Calculated properties

Crystal; Space group; System; experiment; Theory; Calculated smallest direct gap [eV]
NaCl-type LiH; -; -3% biaxial strain in the (111) plane, other dimensions held; -; DFT-PBE; 2.914
monoclinic C2 Ge1 Sn1; Cm; +1% biaxial strain in the (001) plane, other dimensions held; -; HSE06@PBE; 2.645
Y2GeMoS8; I-4m2; -3% biaxial strain in the (001) plane; -; DFT-PBEsol; 0.798
ScAl2N3; P3m1; -1% biaxial strain in the (0001) plane; -; PBE0; 5.073
trigonal Mg2 Pb1 S1 Se2; P-3m1; on the lattice of PbCd2SSe2; -; revPBE; 1.328
tetragonal La1 Na1 O6 Ti2; P4/mmm; at 9 GPa; -; DFT-PBE; 2.257
trigonal Mg1 S6 Zn5; P3m1; -; -; PBE0@PBE; 4.232
tetragonal Al1 La2 O6 Sc1; P4/mmm; -; -; HSEsol; 4.264
CsKSn2Cl6; P4/mmm; -; -; HSE06@PBE; 1.037
B1 CaSe; -; +1.5% uniaxial strain along [110]; unstrained CaSe (NaCl structure, Fm-3m): smallest direct gap = 4.9 eV (2 K, at X); GW (G₀W₀@PBE); 4.303
AuCuBr2; P3m1; on the lattice of AuCuCl2; -; PBEsol0; 1.402
monoclinic Au2 In2 O3 S3; C2; -1% biaxial strain in the (100) plane; -; PBE+D3(BJ); 1.034